crystal, space group, method, result
TlZrF7, P21/c, PBEsol, ΔHf -2.8 eV per atom
Fe9O10, P-1, r2SCAN+U, shear modulus of elasticity 65 GPa; Young's modulus 172 GPa